First-principles data

Compound	Symmetry	Case	Theory	Result
tetragonal NiCoBa₂Se₄	P4mm	same cell size and shape as Ba₂CoNiS₄	GGA-PBE	density of states N(E) averaged over approximately E_F ± 0.2 eV 0.555 states/eV per atom
orthorhombic IrTiO₄	Cmmm	+1.5% [001] uniaxial strain	GGA-PBE	density of states N(E) averaged over approximately E_F ± 0.2 eV 0.380 states/eV per atom
rhombohedral Nb₃Ru₂N₅	R3̄m	-	GGA-PBEsol	density of states N(E) averaged over approximately E_F ± 0.2 eV 0.328 states/eV per atom
BaHfZn2	P4/mmm	+1% uniaxial strain along [110]	LDA	density of states N(E) averaged over approximately E_F ± 0.2 eV 0.667 states/eV per atom; mean magnitude of the group velocity on the Fermi surface 3.967 10⁵ m/s
Fe2CoNi	P2/m	-	GGA-PBEsol	density of states N(E) averaged over approximately E_F ± 0.2 eV 0.963 states/eV per atom; mean magnitude of the group velocity on the Fermi surface 2.669 10⁵ m/s; spin polarization P close to the Fermi level -67.66 %; maximum site-projected spin moment 2.675 μ_B
hexagonal ZrN (zirconium nitride)	P6₃/mmc	(0001) in-plane biaxial strain of -4.5%	GGA-PBEsol	density of states N(E) averaged over approximately E_F ± 0.2 eV 0.310 states/eV per atom; E(ε) − E(0) 92.21 meV per atom; direction-averaged in-plane stress σ_ip (positive for tension) -28.84 GPa
calcite-type vanadium borate	-	non-spin-polarized	rSCAN	density of states N(E) averaged over approximately E_F ± 0.2 eV 1.382 states/eV per atom
Fe3NiB4	Imm2	+2.4% biaxial strain in the (010) plane	GGA-PBE	density of states N(E) averaged over approximately E_F ± 0.2 eV 0.515 states/eV per atom; spin polarization P close to the Fermi level -53.36 %; maximum site-projected spin moment 1.584 μ_B
monoclinic Ni₃Co₂Fe₅	P2/m	+2% strain along [010], no Poisson relaxation	GGA-PBEsol	density of states N(E) averaged over approximately E_F ± 0.2 eV 0.956 states/eV per atom; spin polarization P close to the Fermi level -51.00 %; maximum site-projected spin moment 2.569 μ_B; uniaxial stress (+ tensile, − compressive) 6.281 GPa
cubic Li₄Nb₃Ti	Im3̄m	(111) in-plane biaxial strain of -1%	GGA-PBE	density of states N(E) averaged over approximately E_F ± 0.2 eV 0.522 states/eV per atom
rhombohedral CGe₂Si₂	R3m	at 1 GPa	RPBE	density of states N(E) averaged over approximately E_F ± 0.2 eV 0.143 states/eV per atom
rhombohedral CoRuSi₄	R3̄m	at 6 GPa	GGA-PBE	density of states N(E) averaged over approximately E_F ± 0.2 eV 0.329 states/eV per atom